W₄SeTe₇ (Cm) by r2SCAN+rVV10 → mean W-site bond distance (CN = 6) 2.699 Å